| crystal | case | functional | remark | sum of the atomic-sphere magnetic moments of the departing fragment at 130.42 fs [μB] | sum of the atomic-sphere magnetic moments of the departing fragment at 163.42 fs [μB] | sum of the atomic-sphere magnetic moments of the departing fragment at 211.41 fs [μB] | sum of the atomic-sphere magnetic moments of the departing fragment at 256.41 fs [μB] | sum of the atomic-sphere magnetic moments of the departing fragment at 315.03 fs [μB] | sum of the atomic-sphere magnetic moments of the departing fragment at 361.02 fs [μB] |
|---|---|---|---|---|---|---|---|---|---|
| amorphous HfO2 slab, bare before O was replaced by 2 Cl at 2.5 per nm² | recoil ejection of HfCl from the surface, HfCl (bridging ligands included) given a 19.79 eV kick normal to and out of the surface, 3 Hf-O, 3 Hf-Cl and 1 Cl-Hf bonds to the surface, Hf lying 3.63 Å below the top atom, 1.19 nm² lateral cell, 0 K, one MD run, desorbing fragment = kicked atoms with retained ligands, minus any that broke loose | r²SCAN molecular dynamics | may be off, as the trajectory didn't conserve energy well; a learned potential made the glass | 0.00 | 0.00 | 0.00 | 0.00 | 0.00 | 0.00 |